Calculated properties

According to transition-state theory on rev-vdW-DF2//r2SCAN+rVV10, the reaction O-H* + Ru(tmm)(CO)3 → O-Ru(CO)3(tmm·H)* (Ru(tmm)(CO)3 = tricarbonyl(trimethylenemethane)ruthenium) on OH-terminated wz-CoO(0001), 5.7 bridge-bonded OH per nm², a model for cobalt's native oxide (cell footprint 1.40 nm², gas pressure set to 10 Pa) (remark: this method missed its lab check on sticking probabilities; the product can fall back, so it assumes a further step that takes 1 s; the saddle may be that of another motion; this method nearly closes the oxide's gap; with estimated vibrations) has a log10(r_net / s⁻¹) per site at 150 °C, competing reactions neglected of -10.7, a log10(r_net / s⁻¹) per site at 250 °C, competing reactions neglected of -11.3, a log10(r_net / s⁻¹) per site at 350 °C, competing reactions neglected of -11.7 and a log10(r_net / s⁻¹) per site at 450 °C, competing reactions neglected of -12.0.
At the PBEsol + Boltzmann transport with electron-phonon scattering level, RhB (P63/mmc) (remark: the same calculation in r2SCAN missed its lab check on Hall coefficients for a constant mean free path) shows a normal Hall coefficient at 295 K (low field along a, negative for n-type conduction) of 3.50 ×10⁻¹⁰ m³/C, a weak-field ordinary Hall constant at 295 K for a c-axis field (positive if hole-like) of 0.476 ×10⁻¹⁰ m³/C, an orientationally averaged weak-field ordinary Hall coefficient at 295 K of 2.49 ×10⁻¹⁰ m³/C and a lattice-scattering-limited Hall mobility at 295 K based on averages over directions of 34 cm² V⁻¹ s⁻¹.
At the DD-PBE0 level, a-In-Ga-O (In:Ga = 1:5) containing an F_i defect (fluoride site at q = -1, F–Ga bond lengths 1.86 and 2.16 Å, Fermi level at the CBM, referenced to ½F2) (remark: a learned potential made the glass; not checked against measurements; one site in one model) shows an energy required to form the defect in charge state -1 of -3.72 eV.
According to PBEsol, Ga2MgSc2 (P4/mbm) (r2SCAN lattice parameters and atomic positions) has a ballistic-limit conductance per cross-sectional area, current crossing the (001) plane of 0.538 ×10¹⁵ S/m², a ballistic-limit conductance per cross-sectional area, current crossing the (100) plane of 0.389 ×10¹⁵ S/m², a ballistic-limit conductance per cross-sectional area, current crossing the (110) plane of 0.380 ×10¹⁵ S/m², a ballistic-limit conductance per cross-sectional area, current crossing the (101) plane of 0.530 ×10¹⁵ S/m² and a ballistic-limit conductance per cross-sectional area, current crossing the (111) plane of 0.513 ×10¹⁵ S/m².
At the r2SCAN+rVV10 level, wurtzite AlN alloyed with Mg and Ta at 25% and 12.5% of the cation sites, respectively ((0001) film, biaxial strain ε = -1%, one quasi-random cation arrangement in an Al30Mg12Ta6N48 cell) (remark: the same calculation in HSE06 missed its lab check) shows a theoretical band gap E_g (counting any defect levels) of 1.87 eV.
According to PBEsol on HSE06 geometries, an O vacancy with added H (charge +3; 6.3 Å into the amorphous InGaZnO4 from the interface; nearest its centre are H at 0.0 Å, O at 1.0 Å and O at 1.6 Å) in a stack of amorphous SiO2 on amorphous InGaZnO4 (remark: atoms' shifts narrowly missed their lab check; one small model of the interface; includes a wider rearrangement of the stack; atoms move off their sites; the passivant doesn't stay bonded at the defect) has a defect-induced O 1s BE shift in the initial-state approximation (one atom, 3.2 Å from the defect center) of 0.67 eV, a defect-induced O 1s core-level binding energy shift (initial-state approximation, single atom at 3.5 Å from the defect centre, lower-valued of 2 groups there) of 0.45 eV, an initial-state ΔBE(O 1s) due to the defect (single atom, higher ΔBE of 2 site types 3.5 Å from defect center) of 0.61 eV and a defect-induced Zn 2p BE shift in the initial-state approximation (one atom, 3.6 Å from the defect center) of 0.41 eV.
At the r2SCAN+rVV10//rev-vdW-DF2 level, the reaction Ni(acac)* + O* → Ni(CH3C(O)CHC(CH2)O)* + OH* on Ni(111) (acac: acetylacetonate) (remark: this method puts whole depositions too far uphill) shows a ΔE of reaction with adsorbates at infinite separation of -0.37 eV.
At the ωB97M-V/SMD//B3LYP-D4 level, the breaking of the B–F bond in aqueous [BF3-F]⁻ by the OH⁻ ion (adduct-free direct pathway, 1 M etchant, 3 added explicit waters) (remark: this method missed its lab check; continuum solvation is poor at so high a charge) shows a Gibbs free energy of activation ΔG‡ at 25 °C for the greatest climb from the reactants or any previously reached minimum of 189.2 kJ mol⁻¹, a log10 of the Eyring rate constant per bond (s⁻¹) at 25 °C and 1 M etchant of -20.4 and a log_10 of the per-bond second-order Eyring rate constant (M⁻¹ s⁻¹) at 25 °C in the dilute limit of -20.4.
According to HSE06 ΔSCF on r2SCAN+rVV10 geometries, a C atom (in C7H5CoO2; bonded to O and Co, and to Si of the surface) of reacted CoCp(CO)2 (inserted into a surface Si-Si bond) on F/Si(100)-(2×1) (1 ML, one F per dimer atom) (adsorbate coverage of 0.85 per nm²) (remark: not checked against measurements; other products may be lower) has a core-level C 1s binding-energy shift (relative to C bonded to O and Co in gaseous CoCp(CO)2) of -2.44 eV.
According to scalar-relativistic ωB97M-V, an isolated system of one neutral rubidium atom and one neutral rhodium atom (pair energy minus the sum of the isolated-atom energies, lowest state found) (remark: not checked against measurements) has a pair potential V(r) at r = 0.7 Å of 816.6 eV, a pair potential V(r) at r = 0.8 Å of 503.0 eV, a pair potential V(r) at r = 0.9 Å of 307.6 eV, a pair potential V(r) at r = 1 Å of 187.8 eV, a pair potential V(r) at r = 1.1 Å of 116.0 eV and a pair potential V(r) at r = 1.2 Å of 72.35 eV.
At the r2SCAN level, an extra Cu atom in amorphous hydrogenated SiC (SiC:H) containing 42% H (net charge +1, mean of the cells) (remark: the glass is a bond-switching model) shows a total spin magnetic moment at the initial NEB endpoint of 0 μB, a first-neighbor distance of Cu at the starting point of the migration path of 1.64 Å and a strain energy of the glass in the initial state of migration of 1.14 eV.
At the harmonic transition-state theory on rev-vdW-DF2 level, the reaction AlH2(dmap)* → AlH2* + dmap* on Al-terminated θ-CuAl2(001) (dmap: 1-dimethylamino-2-propoxide) (remark: this method missed its lab check on barriers; DFT didn't follow the whole path) shows a log10 of the forward rate constant in s⁻¹ at 200 °C of -0.1, a log10 of the forward rate constant in s⁻¹ at 300 °C of 2.3, a log10 of the forward rate constant in s⁻¹ at 400 °C of 4.0, a log₁₀(k_−1/s⁻¹), reverse step, per site with θ = 1 for each reacting adsorbate, T = 300 °C of 4.2 and a common logarithm of the reaction probability per molecule striking the surface from the gas at 300 °C of 0.0.